First-principles data

compound & case & functional & minimum optical phonon frequency ω$_{min}$ at the Γ point (imaginary modes negative) [cm-1] \\
\hline
infinite-layer CaCuO$_2$ & +2% strain along [100], no Poisson relaxation & r²SCAN & 136.0 \\